Relaxed structures from a DFT study of the etch step (*O)2SiF2 + Cl2(g) → (*O)SiClF2 + *OCl (Cl2 breaking the Si-O back bond; once the site has reacted with 1 HF) on amorphous SiO2 with 1.4 free OH per nm²

They can include metastable forms, forms that only their symmetry keeps from distorting, and reference structures, such as a clean host or a free molecule. Many lattices were held, and may come from another functional. Learned potentials proposed many of the starting structures, and made any amorphous part.

A slab (2 F, 8 H, 57 O and 29 Si atoms), relaxed in r2SCAN+rVV10 with the first 34 atoms held:
96
Lattice="12.0481 0 0 -0.1842 12.0409 0 0 0 22.5" pbc="T T F"
H 6.495 8.504 6
H 1.397 2.37 6.221
H 5.891 4.253 6.189
H 11.44 11.547 6.236
O 0.269 11.591 6.618
O 0.771 2.226 6.933
O 8.161 3.645 7.092
H 10.633 4.226 7.212
Si 6.606 3.958 7.436
Si 6.571 8.685 7.449
Si 0.771 0.764 7.654
O 7.192 10.182 7.744
H 2.94 4.14 7.884
Si 9.444 3.98 8.027
O 5.941 2.668 8.148
O 7.549 7.546 8.092
O 5.076 8.57 8.086
O 2.237 0.405 8.21
O 6.488 5.182 8.481
O 9.145 0.083 8.704
O 11.695 0.874 8.784
O 9.067 5.368 8.81
O 3.884 10.753 8.875
O 9.703 2.679 8.951
Si 7.654 6.183 8.968
Si 7.948 10.878 9.001
Si 3.326 0.06 9.347
Si 10.2 1.178 9.301
Si 4.285 9.267 9.312
O 8.806 9.659 9.647
O 2.968 8.441 9.835
O 6.863 11.426 10.101
O 5.329 9.28 10.562
O 2.308 11.819 10.685
Si 2.954 4.301 9.368
O 4.472 1.151 9.647
Si 5.327 2.513 9.627
O 2.978 5.89 9.58
O 4.327 3.715 9.998
O 1.729 3.646 10.228
O 7.331 6.416 10.535
O 6.585 2.617 10.63
Si 2.843 7.066 10.652
O 10.469 1.094 10.875
Si 9.121 9.483 11.291
O 1.422 6.926 11.417
O 9.131 3.246 11.546
Si 7.713 2.488 11.749
O 4.101 7.119 11.686
Si 7.089 11.596 11.677
Si 1.325 3.357 11.786
O 8.974 7.941 11.79
O 10.543 10.068 11.812
O 8.128 0.916 11.865
Si 10.433 2.319 11.93
O 11.764 3.215 11.877
Si 5.036 8.435 11.942
Si 7.655 6.998 12.005
O 7.973 10.316 12.083
Si 2.026 0.301 12.165
O 2.011 1.945 12.237
O 6.435 7.925 12.54
O 0.355 11.803 12.541
O 5.8 11.874 12.621
O 1.727 4.673 12.709
Si 1.119 6.208 12.842
O 4.266 9.433 12.917
O 7.805 5.823 13.109
Si 11.334 10.705 13.105
O 7.147 2.918 13.168
O 11.579 6.015 13.166
O 2.915 11.755 13.234
O 10.218 1.627 13.353
O 0.15 9.52 13.802
O 1.662 7.268 13.964
Si 3.666 10.506 13.954
Si 9.311 0.559 14.224
O 10.238 11.366 14.165
Si 6.271 0.003 14.252
O 7.704 11.698 14.311
Si 10.806 6.084 14.574
Si 7.333 2.565 14.744
O 9.594 5.065 14.748
Si 7.989 5.399 14.687
Si 1.282 8.722 14.668
F 10.247 7.55 14.781
O 2.586 9.679 14.821
O 4.921 11.081 14.853
O 6.123 1.473 14.958
O 8.706 1.788 15.199
O 7.263 4.077 15.324
H 7.737 7.497 15.431
F 11.84 5.802 15.741
O 7.512 6.592 15.661
O 0.739 8.456 16.161
H 0.627 7.548 16.453

A slab (2 F, 8 H, 57 O and 29 Si atoms), relaxed in r2SCAN+rVV10 with the first 34 atoms held:
96
Lattice="12.0481 0 0 -0.1842 12.0409 0 0 0 22.5" pbc="T T F"
H 6.495 8.504 6
H 1.397 2.37 6.221
H 5.891 4.253 6.189
H 11.44 11.547 6.236
O 0.269 11.591 6.618
O 0.771 2.226 6.933
O 8.161 3.645 7.092
H 10.633 4.226 7.212
Si 6.606 3.958 7.436
Si 6.571 8.685 7.449
Si 0.771 0.764 7.654
O 7.192 10.182 7.744
H 2.94 4.14 7.884
Si 9.444 3.98 8.027
O 5.941 2.668 8.148
O 7.549 7.546 8.092
O 5.076 8.57 8.086
O 2.237 0.405 8.21
O 6.488 5.182 8.481
O 9.145 0.083 8.704
O 11.695 0.874 8.784
O 9.067 5.368 8.81
O 3.884 10.753 8.875
O 9.703 2.679 8.951
Si 7.654 6.183 8.968
Si 7.948 10.878 9.001
Si 3.326 0.06 9.347
Si 10.2 1.178 9.301
Si 4.285 9.267 9.312
O 8.806 9.659 9.647
O 2.968 8.441 9.835
O 6.863 11.426 10.101
O 5.329 9.28 10.562
O 2.308 11.819 10.685
Si 2.948 4.303 9.367
O 4.473 1.152 9.648
Si 5.324 2.517 9.628
O 2.971 5.892 9.583
O 4.32 3.716 9.996
O 1.723 3.647 10.228
O 7.336 6.417 10.536
O 6.573 2.638 10.643
Si 2.838 7.068 10.655
O 10.475 1.096 10.875
Si 9.123 9.486 11.294
O 1.417 6.929 11.421
O 9.134 3.253 11.537
Si 7.716 2.493 11.746
O 4.093 7.122 11.692
Si 7.093 11.601 11.674
O 8.129 0.924 11.837
Si 1.325 3.359 11.788
O 8.977 7.943 11.789
O 10.545 10.071 11.823
Si 10.432 2.322 11.927
O 11.765 3.214 11.885
Si 5.037 8.436 11.942
Si 7.657 7.004 12.005
O 7.976 10.322 12.083
Si 2.031 0.304 12.165
O 2.016 1.948 12.237
O 6.433 7.922 12.533
O 0.36 11.807 12.545
O 5.808 11.883 12.623
O 1.727 4.676 12.71
Si 1.117 6.21 12.846
O 4.273 9.44 12.915
O 7.808 5.814 13.098
Si 11.343 10.706 13.112
O 7.179 2.909 13.183
O 11.578 6.007 13.179
O 2.922 11.761 13.234
O 10.201 1.633 13.351
O 0.165 9.524 13.807
O 1.657 7.27 13.969
Si 3.677 10.513 13.953
Si 9.327 0.559 14.24
O 10.26 11.376 14.181
Si 6.283 0.005 14.253
O 7.718 11.712 14.301
Si 10.811 6.121 14.588
Si 7.975 5.408 14.671
Si 1.297 8.728 14.675
Si 7.359 2.554 14.757
O 9.583 5.124 14.789
F 10.31 7.601 14.792
O 2.601 9.685 14.824
O 4.93 11.088 14.855
O 6.141 1.472 14.972
O 8.728 1.781 15.231
O 7.281 4.07 15.336
O 7.458 6.68 15.519
F 11.841 5.827 15.761
O 0.804 8.471 16.187
H 7.171 6.541 16.424
H 0.508 7.589 16.425

A slab (2 F, 8 H, 57 O and 29 Si atoms), relaxed in r2SCAN+rVV10 with the first 34 atoms held:
96
Lattice="12.0481 0 0 -0.1842 12.0409 0 0 0 22.5" pbc="T T F"
H 6.495 8.504 6
H 1.397 2.37 6.221
H 5.891 4.253 6.189
H 11.44 11.547 6.236
O 0.269 11.591 6.618
O 0.771 2.226 6.933
O 8.161 3.645 7.092
H 10.633 4.226 7.212
Si 6.606 3.958 7.436
Si 6.571 8.685 7.449
Si 0.771 0.764 7.654
O 7.192 10.182 7.744
H 2.94 4.14 7.884
Si 9.444 3.98 8.027
O 5.941 2.668 8.148
O 7.549 7.546 8.092
O 5.076 8.57 8.086
O 2.237 0.405 8.21
O 6.488 5.182 8.481
O 9.145 0.083 8.704
O 11.695 0.874 8.784
O 9.067 5.368 8.81
O 3.884 10.753 8.875
O 9.703 2.679 8.951
Si 7.654 6.183 8.968
Si 7.948 10.878 9.001
Si 3.326 0.06 9.347
Si 10.2 1.178 9.301
Si 4.285 9.267 9.312
O 8.806 9.659 9.647
O 2.968 8.441 9.835
O 6.863 11.426 10.101
O 5.329 9.28 10.562
O 2.308 11.819 10.685
Si 2.953 4.301 9.367
O 4.473 1.15 9.648
Si 5.326 2.513 9.627
O 2.981 5.891 9.579
O 4.325 3.714 9.998
O 1.727 3.647 10.227
O 7.336 6.417 10.537
O 6.583 2.622 10.631
Si 2.843 7.065 10.651
O 10.472 1.096 10.875
Si 9.12 9.485 11.292
O 1.421 6.925 11.412
O 9.132 3.249 11.541
Si 7.714 2.49 11.747
O 4.099 7.12 11.687
Si 7.089 11.6 11.675
Si 1.326 3.363 11.787
O 8.976 7.945 11.794
O 10.541 10.075 11.817
O 8.129 0.919 11.858
Si 10.433 2.323 11.928
O 11.764 3.217 11.88
Si 5.038 8.434 11.942
Si 7.659 6.997 12.008
O 7.972 10.32 12.084
Si 2.029 0.306 12.164
O 2.011 1.947 12.236
O 6.437 7.924 12.537
O 0.359 11.803 12.546
O 5.803 11.879 12.622
O 1.729 4.677 12.707
Si 1.121 6.213 12.843
O 4.271 9.434 12.92
O 7.813 5.825 13.113
Si 11.332 10.711 13.107
O 7.154 2.915 13.17
O 11.585 6.036 13.177
O 2.92 11.76 13.231
O 10.214 1.626 13.35
O 0.138 9.526 13.822
O 1.681 7.284 13.948
Si 3.673 10.512 13.951
Si 9.312 0.566 14.227
O 10.243 11.372 14.178
Si 6.274 0.011 14.253
O 7.707 11.704 14.311
Si 10.874 6.005 14.626
Si 7.339 2.573 14.747
O 9.615 5.028 14.728
Si 8.022 5.396 14.686
Si 1.291 8.718 14.656
O 2.586 9.691 14.821
F 10.346 7.466 14.946
O 4.923 11.089 14.855
O 6.128 1.479 14.962
O 8.71 1.791 15.206
O 7.268 4.085 15.322
H 7.894 7.48 15.483
F 11.929 5.562 15.701
O 7.577 6.594 15.671
O 0.768 8.313 16.128
H 0.397 8.998 16.687

A slab (2 F, 8 H, 57 O and 29 Si atoms), relaxed in r2SCAN+rVV10 with the first 34 atoms held:
96
Lattice="12.0481 0 0 -0.1842 12.0409 0 0 0 25" pbc="T T F"
H 6.495 8.504 6
H 1.397 2.37 6.221
H 5.891 4.253 6.189
H 11.44 11.547 6.235
O 0.269 11.591 6.618
O 0.771 2.226 6.933
O 8.161 3.645 7.092
H 10.633 4.226 7.212
Si 6.606 3.958 7.436
Si 6.571 8.685 7.449
Si 0.771 0.764 7.654
O 7.192 10.182 7.744
H 2.94 4.14 7.884
Si 9.444 3.98 8.027
O 5.941 2.668 8.148
O 7.549 7.546 8.092
O 5.076 8.57 8.086
O 2.237 0.405 8.21
O 6.488 5.182 8.481
O 9.145 0.083 8.704
O 11.695 0.874 8.784
O 9.067 5.368 8.81
O 3.884 10.753 8.875
O 9.703 2.679 8.951
Si 7.654 6.183 8.968
Si 7.948 10.878 9.001
Si 3.326 0.06 9.347
Si 10.2 1.178 9.301
Si 4.285 9.267 9.312
O 8.806 9.659 9.647
O 2.968 8.441 9.835
O 6.863 11.426 10.101
O 5.329 9.28 10.562
O 2.308 11.819 10.685
Si 2.953 4.301 9.368
O 4.472 1.152 9.647
Si 5.326 2.513 9.627
O 2.974 5.891 9.583
O 4.327 3.716 9.997
O 1.729 3.645 10.228
O 7.331 6.416 10.536
O 6.584 2.618 10.629
Si 2.84 7.067 10.655
O 10.468 1.093 10.875
Si 9.123 9.485 11.291
O 1.42 6.928 11.423
O 9.131 3.246 11.544
Si 7.712 2.489 11.749
O 4.098 7.12 11.688
Si 7.089 11.597 11.676
Si 1.324 3.358 11.786
O 8.974 7.942 11.789
O 10.546 10.068 11.813
O 8.127 0.918 11.866
Si 10.433 2.319 11.929
O 11.763 3.215 11.874
Si 5.036 8.436 11.943
Si 7.656 6.999 12.005
O 7.975 10.318 12.083
Si 2.028 0.303 12.165
O 2.011 1.946 12.238
O 6.435 7.924 12.539
O 0.356 11.804 12.542
O 5.801 11.873 12.622
O 1.723 4.675 12.71
Si 1.118 6.21 12.849
O 4.27 9.434 12.92
O 7.81 5.824 13.109
Si 11.335 10.706 13.105
O 7.146 2.921 13.167
O 11.579 6.018 13.183
O 2.918 11.758 13.233
O 10.218 1.628 13.353
O 0.151 9.522 13.805
O 1.663 7.271 13.97
Si 3.669 10.509 13.955
Si 9.312 0.561 14.224
O 10.238 11.368 14.164
Si 6.273 0.005 14.253
O 7.705 11.7 14.313
Si 10.805 6.098 14.59
Si 7.334 2.568 14.743
Si 7.986 5.405 14.69
Si 1.285 8.726 14.672
O 9.591 5.08 14.766
F 10.243 7.564 14.786
O 2.588 9.684 14.821
O 4.923 11.084 14.855
O 6.124 1.476 14.956
O 8.706 1.791 15.198
O 7.261 4.08 15.323
H 7.716 7.504 15.426
O 7.494 6.599 15.656
F 11.833 5.827 15.765
O 0.748 8.467 16.168
H 0.609 7.563 16.458

A slab (2 Cl, 2 F, 8 H, 57 O and 29 Si atoms), relaxed in r2SCAN+rVV10 with the first 34 atoms held:
98
Lattice="12.0481 0 0 -0.1842 12.0409 0 0 0 25" pbc="T T F"
H 6.495 8.504 6
H 1.397 2.37 6.221
H 5.891 4.253 6.189
H 11.44 11.547 6.235
O 0.269 11.591 6.618
O 0.771 2.226 6.933
O 8.161 3.645 7.092
H 10.633 4.226 7.212
Si 6.606 3.958 7.436
Si 6.571 8.685 7.449
Si 0.771 0.764 7.654
O 7.192 10.182 7.744
H 2.94 4.14 7.884
Si 9.444 3.98 8.027
O 5.941 2.668 8.148
O 7.549 7.546 8.092
O 5.076 8.57 8.086
O 2.237 0.405 8.21
O 6.488 5.182 8.481
O 9.145 0.083 8.704
O 11.695 0.874 8.784
O 9.067 5.368 8.81
O 3.884 10.753 8.875
O 9.703 2.679 8.951
Si 7.654 6.183 8.968
Si 7.948 10.878 9.001
Si 3.326 0.06 9.347
Si 10.2 1.178 9.301
Si 4.285 9.267 9.312
O 8.806 9.659 9.647
O 2.968 8.441 9.835
O 6.863 11.426 10.101
O 5.329 9.28 10.562
O 2.308 11.819 10.685
Si 3.026 4.294 9.373
O 4.467 1.144 9.639
Si 5.359 2.47 9.624
O 3.04 5.884 9.584
O 4.404 3.704 10.021
O 1.798 3.637 10.22
O 6.687 2.381 10.542
O 7.309 6.418 10.529
Si 2.846 7.059 10.65
O 10.397 1.075 10.88
Si 9.131 9.456 11.268
O 1.414 6.885 11.394
O 9.107 3.204 11.608
O 11.764 3.222 11.747
O 4.092 7.119 11.696
O 10.578 10.016 11.708
Si 7.071 11.546 11.697
Si 7.692 2.453 11.774
Si 1.33 3.349 11.755
O 8.968 7.921 11.772
Si 10.458 2.31 11.937
Si 5.019 8.441 11.947
Si 7.635 7.004 11.997
O 8.143 0.865 12.138
O 7.993 10.295 12.077
Si 1.996 0.293 12.156
O 1.993 1.936 12.227
O 6.426 7.942 12.536
O 0.317 11.798 12.488
O 5.759 11.81 12.6
O 1.706 4.653 12.708
Si 1.076 6.184 12.825
O 4.221 9.425 12.911
O 6.893 3.001 13.026
Si 11.278 10.705 13.026
O 7.786 5.83 13.093
O 11.538 5.95 13.147
O 2.863 11.741 13.237
O 10.338 1.629 13.363
O 0.077 9.545 13.79
O 1.575 7.268 13.941
O 10.067 11.336 13.946
Si 9.167 0.575 13.983
Si 3.602 10.485 13.954
Si 6.017 12.007 14.251
O 7.607 11.647 14.386
Si 7.139 2.611 14.593
Si 10.759 6.041 14.554
Si 1.195 8.724 14.647
Si 7.937 5.403 14.671
F 10.198 7.513 14.718
O 5.979 1.481 14.847
O 9.535 5.036 14.755
O 2.518 9.652 14.805
O 8.547 1.867 14.876
O 4.847 11.057 14.857
Cl 0.881 2.612 15.215
O 7.127 4.099 15.235
H 7.793 7.485 15.481
F 11.784 5.789 15.734
O 7.474 6.595 15.65
O 0.634 8.46 16.133
Cl 11.618 1.795 16.463
H 0.578 7.556 16.451

A slab (2 Cl, 2 F, 8 H, 57 O and 29 Si atoms), relaxed in r2SCAN+rVV10 with the first 34 atoms held:
98
Lattice="12.0481 0 0 -0.1842 12.0409 0 0 0 25" pbc="T T F"
H 6.495 8.504 6
H 1.397 2.37 6.221
H 5.891 4.253 6.189
H 11.44 11.547 6.235
O 0.269 11.591 6.618
O 0.771 2.226 6.933
O 8.161 3.645 7.092
H 10.633 4.226 7.212
Si 6.606 3.958 7.436
Si 6.571 8.685 7.449
Si 0.771 0.764 7.654
O 7.192 10.182 7.744
H 2.94 4.14 7.884
Si 9.444 3.98 8.027
O 5.941 2.668 8.148
O 7.549 7.546 8.092
O 5.076 8.57 8.086
O 2.237 0.405 8.21
O 6.488 5.182 8.481
O 9.145 0.083 8.704
O 11.695 0.874 8.784
O 9.067 5.368 8.81
O 3.884 10.753 8.875
O 9.703 2.679 8.951
Si 7.654 6.183 8.968
Si 7.948 10.878 9.001
Si 3.326 0.06 9.347
Si 10.2 1.178 9.301
Si 4.285 9.267 9.312
O 8.806 9.659 9.647
O 2.968 8.441 9.835
O 6.863 11.426 10.101
O 5.329 9.28 10.562
O 2.308 11.819 10.685
Si 3.04 4.281 9.376
O 4.468 1.139 9.635
Si 5.366 2.459 9.624
O 3.088 5.876 9.562
O 4.417 3.695 10.028
O 1.817 3.64 10.239
O 6.692 2.347 10.54
O 7.303 6.406 10.532
Si 2.88 7.046 10.624
O 10.368 1.062 10.883
O 1.452 6.894 11.346
Si 9.116 9.442 11.264
O 9.087 3.194 11.609
O 11.746 3.193 11.713
O 4.129 7.094 11.683
O 8.969 7.901 11.745
O 10.554 10.023 11.688
Si 7.053 11.528 11.703
Si 7.677 2.446 11.785
Si 1.308 3.337 11.763
Si 10.438 2.3 11.941
Si 5.029 8.447 11.943
Si 7.65 6.988 12.001
O 7.971 10.272 12.075
Si 1.97 0.275 12.157
O 8.123 0.852 12.177
O 1.96 1.92 12.247
O 6.429 7.937 12.537
O 0.292 11.775 12.485
O 5.731 11.777 12.592
O 1.623 4.657 12.712
O 11.399 6.092 12.663
Si 1.01 6.191 12.738
O 4.191 9.388 12.911
O 6.851 3.004 13.016
Si 11.229 10.702 13.019
O 7.731 5.818 13.127
O 2.815 11.692 13.244
H 4.862 5.923 13.252
O 10.312 1.637 13.375
O -0.021 9.516 13.796
O 1.424 7.218 13.92
O 10.017 11.345 13.924
Si 9.11 0.58 13.959
O 5.201 5.48 14.038
Si 3.545 10.432 13.962
Cl 10.824 5.388 14.094
Si 5.97 11.976 14.251
Si 6.762 5.498 14.432
O 7.564 11.637 14.393
Si 7.077 2.607 14.591
F 8.821 8.391 14.594
Si 1.093 8.676 14.639
O 5.926 1.459 14.819
O 2.45 9.568 14.777
O 4.794 11.023 14.85
O 8.494 1.876 14.859
O 7.03 4.09 15.242
O 7.103 6.659 15.524
Si 8.058 7.882 15.875
O 0.595 8.416 16.147
H 11.784 8.008 16.296
F 7.209 9.071 16.441
Cl 9.448 7.37 17.25

A slab (2 Cl, 2 F, 8 H, 57 O and 29 Si atoms), relaxed in r2SCAN+rVV10 with the first 34 atoms held:
98
Lattice="12.0481 0 0 -0.1842 12.0409 0 0 0 25" pbc="T T F"
H 6.495 8.504 6
H 1.397 2.37 6.221
H 5.891 4.253 6.189
H 11.44 11.547 6.235
O 0.269 11.591 6.618
O 0.771 2.226 6.933
O 8.161 3.645 7.092
H 10.633 4.226 7.212
Si 6.606 3.958 7.436
Si 6.571 8.685 7.449
Si 0.771 0.764 7.654
O 7.192 10.182 7.744
H 2.94 4.14 7.884
Si 9.444 3.98 8.027
O 5.941 2.668 8.148
O 7.549 7.546 8.092
O 5.076 8.57 8.086
O 2.237 0.405 8.21
O 6.488 5.182 8.481
O 9.145 0.083 8.704
O 11.695 0.874 8.784
O 9.067 5.368 8.81
O 3.884 10.753 8.875
O 9.703 2.679 8.951
Si 7.654 6.183 8.968
Si 7.948 10.878 9.001
Si 3.326 0.06 9.347
Si 10.2 1.178 9.301
Si 4.285 9.267 9.312
O 8.806 9.659 9.647
O 2.968 8.441 9.835
O 6.863 11.426 10.101
O 5.329 9.28 10.562
O 2.308 11.819 10.685
Si 2.961 4.303 9.367
O 4.471 1.15 9.645
Si 5.326 2.51 9.625
O 2.985 5.893 9.581
O 4.333 3.716 9.999
O 1.734 3.649 10.221
O 7.332 6.415 10.537
O 6.59 2.594 10.621
Si 2.84 7.067 10.654
O 10.455 1.088 10.877
Si 9.122 9.483 11.289
O 1.417 6.924 11.416
O 9.124 3.245 11.543
O 4.094 7.123 11.692
Si 7.086 11.594 11.679
Si 7.707 2.487 11.752
O 11.761 3.219 11.838
Si 1.326 3.359 11.778
O 8.973 7.942 11.79
O 10.547 10.066 11.803
O 8.127 0.914 11.9
Si 10.433 2.326 11.917
Si 5.033 8.438 11.945
Si 7.654 7 12.007
O 7.975 10.318 12.084
Si 2.024 0.306 12.163
O 2.016 1.948 12.22
O 6.432 7.926 12.539
O 0.349 11.809 12.531
O 5.794 11.869 12.619
O 1.729 4.673 12.701
Si 1.117 6.205 12.844
O 4.264 9.439 12.918
O 7.811 5.829 13.114
Si 11.33 10.711 13.094
O 7.124 2.937 13.156
O 11.58 6.001 13.179
O 2.907 11.759 13.236
O 10.229 1.645 13.354
O 0.141 9.531 13.806
O 1.654 7.273 13.96
Si 3.658 10.51 13.955
O 10.219 11.375 14.137
Si 9.291 0.564 14.202
Si 6.26 0.005 14.252
O 7.691 11.697 14.321
Si 10.813 6.068 14.591
Si 7.315 2.577 14.73
Si 7.991 5.405 14.692
Si 1.272 8.726 14.666
O 9.592 5.056 14.761
F 10.25 7.534 14.791
O 2.579 9.68 14.819
O 6.109 1.482 14.946
O 4.91 11.086 14.856
Cl 0.236 2.491 15.055
O 8.692 1.801 15.169
O 7.248 4.086 15.318
H 7.785 7.497 15.462
O 7.517 6.598 15.667
F 11.844 5.795 15.762
Cl 1.929 2.978 15.994
O 0.723 8.456 16.155
H 0.657 7.548 16.459

A slab (2 Cl, 2 F, 8 H, 57 O and 29 Si atoms), relaxed in r2SCAN+rVV10 with the first 34 atoms held:
98
Lattice="12.0481 0 0 -0.1842 12.0409 0 0 0 25" pbc="T T F"
H 6.495 8.504 6
H 1.397 2.37 6.221
H 5.891 4.253 6.189
H 11.44 11.547 6.235
O 0.269 11.591 6.618
O 0.771 2.226 6.933
O 8.161 3.645 7.092
H 10.633 4.226 7.212
Si 6.606 3.958 7.436
Si 6.571 8.685 7.449
Si 0.771 0.764 7.654
O 7.192 10.182 7.744
H 2.94 4.14 7.884
Si 9.444 3.98 8.027
O 5.941 2.668 8.148
O 7.549 7.546 8.092
O 5.076 8.57 8.086
O 2.237 0.405 8.21
O 6.488 5.182 8.481
O 9.145 0.083 8.704
O 11.695 0.874 8.784
O 9.067 5.368 8.81
O 3.884 10.753 8.875
O 9.703 2.679 8.951
Si 7.654 6.183 8.968
Si 7.948 10.878 9.001
Si 3.326 0.06 9.347
Si 10.2 1.178 9.301
Si 4.285 9.267 9.312
O 8.806 9.659 9.647
O 2.968 8.441 9.835
O 6.863 11.426 10.101
O 5.329 9.28 10.562
O 2.308 11.819 10.685
Si 2.949 4.301 9.366
O 4.472 1.152 9.647
Si 5.324 2.515 9.626
O 2.97 5.89 9.583
O 4.322 3.715 9.997
O 1.722 3.641 10.219
O 7.335 6.417 10.537
O 6.581 2.629 10.629
Si 2.838 7.067 10.653
O 10.468 1.095 10.876
Si 9.121 9.489 11.293
O 1.416 6.932 11.418
O 9.131 3.252 11.541
Si 7.711 2.495 11.745
O 4.095 7.121 11.689
Si 7.089 11.602 11.676
Si 1.325 3.358 11.78
O 8.973 7.947 11.793
O 10.541 10.075 11.82
O 8.123 0.924 11.855
Si 10.429 2.321 11.93
O 11.765 3.209 11.878
Si 5.034 8.436 11.943
Si 7.657 7.002 12.007
O 7.972 10.323 12.085
Si 2.027 0.302 12.164
O 2.027 1.949 12.229
O 6.433 7.924 12.539
O 0.353 11.81 12.538
O 5.799 11.877 12.62
O 1.736 4.676 12.696
Si 1.12 6.207 12.842
O 4.266 9.437 12.917
O 7.815 5.83 13.114
Si 11.332 10.716 13.111
O 7.147 2.925 13.165
O 11.583 6 13.177
O 2.913 11.758 13.236
O 10.199 1.639 13.356
O 0.147 9.532 13.813
O 1.659 7.271 13.962
Si 3.666 10.508 13.956
Si 9.31 0.572 14.24
O 10.239 11.381 14.172
Si 6.269 0.009 14.251
O 7.703 11.711 14.313
Si 10.823 6.057 14.592
Si 7.322 2.574 14.742
Si 7.996 5.402 14.691
Si 1.279 8.724 14.668
O 9.597 5.051 14.758
F 10.273 7.524 14.815
O 2.586 9.678 14.821
O 4.921 11.085 14.853
O 6.11 1.482 14.951
O 8.689 1.798 15.21
Cl 1.134 2.245 15.186
O 7.25 4.086 15.321
H 7.797 7.496 15.46
F 11.862 5.755 15.75
O 7.53 6.597 15.668
O 0.732 8.447 16.158
Cl 11.653 2.221 16.456
H 0.673 7.536 16.457

A slab (2 Cl, 2 F, 8 H, 57 O and 29 Si atoms), relaxed in r2SCAN+rVV10 with the first 34 atoms held:
98
Lattice="12.0481 0 0 -0.1842 12.0409 0 0 0 25" pbc="T T F"
H 6.495 8.504 6
H 1.397 2.37 6.221
H 5.891 4.253 6.189
H 11.44 11.547 6.235
O 0.269 11.591 6.618
O 0.771 2.226 6.933
O 8.161 3.645 7.092
H 10.633 4.226 7.212
Si 6.606 3.958 7.436
Si 6.571 8.685 7.449
Si 0.771 0.764 7.654
O 7.192 10.182 7.744
H 2.94 4.14 7.884
Si 9.444 3.98 8.027
O 5.941 2.668 8.148
O 7.549 7.546 8.092
O 5.076 8.57 8.086
O 2.237 0.405 8.21
O 6.488 5.182 8.481
O 9.145 0.083 8.704
O 11.695 0.874 8.784
O 9.067 5.368 8.81
O 3.884 10.753 8.875
O 9.703 2.679 8.951
Si 7.654 6.183 8.968
Si 7.948 10.878 9.001
Si 3.326 0.06 9.347
Si 10.2 1.178 9.301
Si 4.285 9.267 9.312
O 8.806 9.659 9.647
O 2.968 8.441 9.835
O 6.863 11.426 10.101
O 5.329 9.28 10.562
O 2.308 11.819 10.685
Si 3.025 4.29 9.374
O 4.466 1.145 9.639
Si 5.36 2.47 9.625
O 3.034 5.881 9.584
O 4.407 3.706 10.02
O 1.803 3.622 10.221
O 6.687 2.379 10.543
O 7.308 6.418 10.529
Si 2.843 7.058 10.647
O 10.396 1.074 10.881
Si 9.129 9.455 11.269
O 1.407 6.893 11.383
O 9.107 3.204 11.606
O 11.766 3.216 11.75
O 4.088 7.118 11.693
O 10.576 10.013 11.713
Si 7.069 11.546 11.698
Si 7.693 2.453 11.774
Si 1.332 3.348 11.759
O 8.964 7.92 11.775
Si 10.458 2.309 11.937
Si 5.015 8.44 11.946
Si 7.631 7.004 11.997
O 8.142 0.864 12.141
O 7.991 10.295 12.077
Si 1.994 0.29 12.156
O 1.993 1.934 12.24
O 6.421 7.942 12.536
O 0.316 11.792 12.481
O 5.756 11.811 12.598
O 1.704 4.661 12.694
Si 1.068 6.186 12.81
O 4.216 9.424 12.909
O 6.894 3.003 13.026
Si 11.275 10.704 13.029
O 7.778 5.828 13.093
O 11.526 5.953 13.122
O 2.858 11.738 13.241
O 10.333 1.633 13.365
O 0.07 9.549 13.804
O 1.564 7.269 13.928
O 10.066 11.342 13.946
Si 9.163 0.577 13.983
Si 3.598 10.481 13.956
Si 6.013 12.006 14.251
O 7.603 11.646 14.385
Si 10.762 6.023 14.539
Si 7.135 2.611 14.594
Si 1.191 8.717 14.649
O 9.531 5.028 14.741
Si 7.934 5.402 14.669
F 10.22 7.497 14.741
O 5.974 1.482 14.843
O 2.514 9.647 14.806
O 8.542 1.865 14.879
O 4.843 11.057 14.857
Cl 1.028 2.194 15.208
O 7.122 4.1 15.234
H 7.817 7.482 15.495
F 11.804 5.738 15.698
O 7.485 6.595 15.654
O 0.651 8.429 16.138
H 0.558 7.516 16.422
Cl 11.552 2.145 16.483
